Task: estimate the PBE+D3(BJ) result for ordered ZrS$_{1.5}$Se$_{0.5}$ (P$\bar{3}$m1, No. 164) (on the lattice of Mo2S3Se).
Answer: average nearest-neighbor distance 2.511 Å and mean bond length between the Zr site and its 6 nearest neighbours 2.532 Å

Task: estimate the PBE result for monoclinic TiHfCo2Si2 (P21/m) (on the lattice of TiVCo2Si2).
Answer: average nearest-neighbor distance 2.341 Å and mean bond length between the Hf site and its 15 nearest neighbours 2.822 Å

Q: What does PBE give for HfN (Fm$\bar{3}$m, No. 225) (on the lattice of TiN)?
A: The average nearest-neighbor distance is 2.126 Å and the mean bond length between the Hf site and its 6 nearest neighbours is 2.126 Å.

Q: What does PBEsol give for Rb$_{2}$CoSe$_{2}$ (Ibam, No. 72) (on the lattice of Cs2CoSe2)?
A: The average nearest-neighbor distance is 2.837 Å and the mean bond length between the Rb site and its 10 nearest neighbours is 3.698 Å.

Q: What does PBEsol give for FePtNi (P3m1, No. 156) (+1.6% biaxial strain in the (11-20) plane, other dimensions held)?
A: The average nearest-neighbor distance is 2.532 Å, the shortest Ni nearest-neighbour distance is 2.478 Å and the distance from Ni to its farthest first-shell neighbor is 2.708 Å.

Q: What does PBEsol give for a two-dimensional (2D) nanosheet of GeSb$_{2}$SeTe$_{3}$ (+3.6% uniaxial strain in its plane, at right angles to a shortest lattice vector)?
A: The average nearest-neighbor distance is 2.895 Å, the thickness t measured between outermost atomic centres is 10.71 Å, the shortest Se nearest-neighbour distance is 2.628 Å, the distance from Se to its farthest first-shell neighbor is 2.731 Å and the transverse in-plane strain ε$_{trans}$ is -0.920 %.

Q: What does r²SCAN give for Ta$_{7}$NbC$_{2}$N$_{2}$ (Pm, No. 6) (-3.6% biaxial strain in the (010) plane, other dimensions held)?
A: The average nearest-neighbor distance is 2.111 Å, the shortest C nearest-neighbour distance is 2.117 Å and the distance from C to its farthest first-shell neighbor is 2.152 Å.

Q: What does r²SCAN give for Ba$_{2}$SrHfTi$_{2}$O$_{9}$ (Cmmm, No. 65) (+2% biaxial strain in the (001) plane, other dimensions held)?
A: The average nearest-neighbor distance is 2.175 Å, the shortest Sr nearest-neighbour distance is 2.857 Å and the distance from Sr to its farthest first-shell neighbor is 2.905 Å.

Task: estimate the PBE result for KScBr$_{4}$ (Cmmm, No. 65) (+3% shear strain between [001] and [100]).
Answer: average nearest-neighbor distance 2.739 Å, shortest Br nearest-neighbour distance 2.593 Å and distance from Br to its farthest first-shell neighbor 2.744 Å

Task: estimate the PBEsol result for CuAlCr$_{4}$S$_{8}$ (F$\bar{4}$3m, No. 216) (+2% biaxial strain in the (111) plane, other dimensions held).
Answer: average nearest-neighbor distance 2.321 Å, shortest Al nearest-neighbour distance 2.295 Å and distance from Al to its farthest first-shell neighbor 2.310 Å

Q: What does PBEsol give for TlAlSSe (R3m) (+2.25% biaxial strain in the (0001) plane, other dimensions held)?
A: The average nearest-neighbor distance is 2.704 Å, the shortest Se nearest-neighbour distance is 2.587 Å and the distance from Se to its farthest first-shell neighbor is 2.587 Å.

Task: estimate the PBEsol result for ZnGa$_{2}$S$_{4}$ (P1, No. 1) (remark: doubtful).
Answer: average nearest-neighbor distance 2.287 Å

Q: What does PBEsol give for W3GeSi5 (Fmm2) (+4.5% biaxial strain in the (001) plane, other dimensions held)?
A: The average nearest-neighbor distance is 2.601 Å, the shortest Ge nearest-neighbour distance is 2.598 Å and the distance from Ge to its farthest first-shell neighbor is 2.763 Å.

Task: estimate the PBEsol result for Pb2SnTiO6 (Fm-3m) (-2.25% biaxial strain in the (001) plane, other dimensions held).
Answer: average nearest-neighbor distance 2.095 Å, shortest Pb nearest-neighbour distance 2.762 Å and distance from Pb to its farthest first-shell neighbor 2.795 Å

Task: estimate the LDA result for BaCaTi$_{2}$O$_{6}$ (P4/mmm, No. 123) (on the lattice of SrCaTi2O6).
Answer: average nearest-neighbor distance 2.058 Å and mean bond length between the Ba site and its 12 nearest neighbours 2.764 Å

Task: estimate the PBE result for a sheet of HfWS2Se2.
Answer: average nearest-neighbor distance 2.509 Å, thickness t measured between outermost atomic centres 3.327 Å, lattice constant a 3.485 Å, b-axis lattice constant 6.030 Å and mean bond length between the W site and its 6 nearest neighbours 2.541 Å

Q: What does PBE give for a sheet of CrSe2 (+4% uniaxial strain in its plane, at right angles to a shortest lattice vector, other dimensions held)?
A: The average nearest-neighbor distance is 2.496 Å, the thickness t measured between outermost atomic centres is 2.918 Å, the shortest Se nearest-neighbour distance is 2.496 Å and the distance from Se to its farthest first-shell neighbor is 2.520 Å.

Q: What does LDA give for InScO$_{3}$ (P6$_{3}$/mmc, No. 194) (on the lattice of InGaO3)?
A: The average nearest-neighbor distance is 1.996 Å and the mean bond length between the Sc site and its 5 nearest neighbours is 1.949 Å.

Task: estimate the PBEsol result for Li$_{4}$NbO$_{4}$ (I4/m, No. 87) (+3% uniaxial strain along [100], other dimensions held).
Answer: average nearest-neighbor distance 1.945 Å, shortest Nb nearest-neighbour distance 1.940 Å and distance from Nb to its farthest first-shell neighbor 1.942 Å

Q: What does PBE give for a two-dimensional (2D) nanosheet of ordered W$_{0.5}$Mo$_{0.5}$Se$_{2}$ (on the lattice of WMoS4)?
A: The average nearest-neighbor distance is 2.520 Å, the thickness t measured between outermost atomic centres is 3.448 Å and the mean bond length between the Se site and its 3 nearest neighbours is 2.521 Å.

Task: estimate the r²SCAN result for Ni$_{2}$Si (P6$_{3}$/mmc, No. 194) (on the lattice of Ni2Ge).
Answer: average nearest-neighbor distance 2.371 Å and mean bond length between the Si site and its 11 nearest neighbours 2.513 Å

Q: What does PBEsol give for ordered HgS$_{0.2}$Se$_{0.8}$ (R3m, No. 160) (+2% uniaxial strain along [0001], other dimensions held)?
A: The average nearest-neighbor distance is 2.643 Å, the shortest Se nearest-neighbour distance is 2.668 Å and the distance from Se to its farthest first-shell neighbor is 2.691 Å.

Q: What does PBE give for Al3Pt2 (R-3m) (on the lattice of Al3Ni2)?
A: The average nearest-neighbor distance is 2.517 Å and the mean bond length between the Pt site and its 12 nearest neighbours is 2.721 Å.

Task: estimate the PBEsol result for Si$_{2}$CGe (P3m1, No. 156) (+2.4% uniaxial strain along [11-20], other dimensions held).
Answer: average nearest-neighbor distance 2.062 Å, shortest Si nearest-neighbour distance 1.898 Å and distance from Si to its farthest first-shell neighbor 2.354 Å

Q: What does PBEsol give for MgSe2O5 (C2/c) (+2.4% uniaxial strain along [001], other dimensions held)?
A: The average nearest-neighbor distance is 1.757 Å, the shortest Mg nearest-neighbour distance is 2.081 Å and the distance from Mg to its farthest first-shell neighbor is 2.130 Å.

Task: estimate the PBE result for a sheet of Bi2As2SeS3Te2.
Answer: average nearest-neighbor distance 2.668 Å, thickness t measured between outermost atomic centres 6.907 Å, lattice constant a 4.028 Å, b-axis lattice constant 7.021 Å and mean bond length between the As site and its 3 nearest neighbours 2.543 Å

Task: estimate the PBE result for a sheet of BSb (+3.6% biaxial strain in its plane).
Answer: average nearest-neighbor distance 2.231 Å, thickness t measured between outermost atomic centres 0.000 Å, shortest B nearest-neighbour distance 2.231 Å and distance from B to its farthest first-shell neighbor 2.231 Å

Q: What does PBE give for InP$_{3}$O$_{9}$ (Cc, No. 9) (+1.6% biaxial strain in the (001) plane, other dimensions held)?
A: The average nearest-neighbor distance is 1.575 Å, the shortest P nearest-neighbour distance is 1.495 Å and the distance from P to its farthest first-shell neighbor is 1.615 Å.

Task: estimate the PBEsol result for a two-dimensional (2D) nanosheet of Sb$_{2}$Se$_{3}$.
Answer: average nearest-neighbor distance 2.820 Å, thickness t measured between outermost atomic centres 6.844 Å, lattice constant a 3.997 Å and Se-site bond distance averaged over the first neighbor shell 2.875 Å

Task: estimate the PBEsol result for CdHgSSe (P3m1, No. 156) (+1.6% uniaxial strain along [0001], other dimensions held).
Answer: average nearest-neighbor distance 2.578 Å, shortest Cd nearest-neighbour distance 2.550 Å and distance from Cd to its farthest first-shell neighbor 2.631 Å

Task: estimate the PBEsol result for Ta$_{3}$Nb$_{3}$C$_{2}$N$_{4}$ (Cm, No. 8) (+2% biaxial strain in the (001) plane, other dimensions held).
Answer: average nearest-neighbor distance 2.204 Å, shortest C nearest-neighbour distance 2.187 Å and distance from C to its farthest first-shell neighbor 2.261 Å

Q: What does PBEsol give for SnSi3O8 (P2/m) (+3.6% shear strain between [010] and [100])?
A: The average nearest-neighbor distance is 1.806 Å, the shortest Sn nearest-neighbour distance is 1.977 Å and the distance from Sn to its farthest first-shell neighbor is 2.078 Å.